Computed values

Crystal & Symmetry & Method & Result \\
\hline
K₂CaBr₄ & C2/m, no. 12 & DFT (r2SCAN) & mean distance from Br to its nearest neighbour 2.890 Å \\
H2InIBr4 & P1 & r2SCAN+D3(BJ) & mean distance from Br to its nearest neighbour 2.092 Å \\
CsTaOBr₄ & C2, no. 5 & DFT (r2SCAN) & mean distance from Br to its nearest neighbour 2.551 Å \\
KIBr & C2/m, no. 12 & DFT (PBEsol) & mean distance from Br to its nearest neighbour 2.708 Å; mean distance from I to its nearest neighbour 3.131 Å \\
WTlOI₂Br₂ & C2/m, no. 12 & r2SCAN+rVV10 & mean distance from Br to its nearest neighbour 2.518 Å; mean distance from I to its nearest neighbour 2.720 Å \\
Tl₂SBr₃Cl₃ & Fmm2, no. 42 & hybrid DFT (HSE06) & mean distance from Br to its nearest neighbour 2.477 Å \\
ordered K₀.₅Rb₁.₅BrClF₂ & Amm2, no. 38 & DFT (r2SCAN) & mean distance from Br to its nearest neighbour 2.236 Å \\
Cs4Sn4BrCl11 & Pm & DFT (r2SCAN) & mean distance from Br to its nearest neighbour 3.017 Å; mean distance from Cl to its nearest neighbour 2.735 Å \\
Rb₂NbSeBr₃Cl₂ & Fmm2, no. 42 & DFT (r2SCAN) & mean distance from Br to its nearest neighbour 2.663 Å \\
Rb₂PdF₂IBr & Pm, no. 6 & DFT (r2SCAN) & mean distance from Br to its nearest neighbour 2.384 Å; mean distance from I to its nearest neighbour 2.557 Å \\